Task: estimate the GGA-PBEsol result for ordered K0.5Li0.5HS (space group P-4m2, No. 115).
Answer: crystallographic density D_x 1.612 g/cm^3, average nearest-neighbor distance 1.886 Å, cell parameter a 5.519 Å, c 3.794 Å and average distance from the S site to the atoms in its nearest-neighbour shell 1.361 Å

Q: What does optB88-vdW give for AgAuCl6Tc (space group R3, No. 146)?
A: The formation energy is -0.66 eV/atom.

Task: estimate the PET-OMat-S (machine-learned potential) result for N3Sc2Y (space group P2_1/m, No. 11).
Answer: lowest ω_opt(Γ) (< 0 if imaginary) 136.5 cm^-1

Q: What does GGA-PBE give for AgCu2Sn (space group Pmmn, No. 59)?
A: The theoretical band gap is 0.00 eV.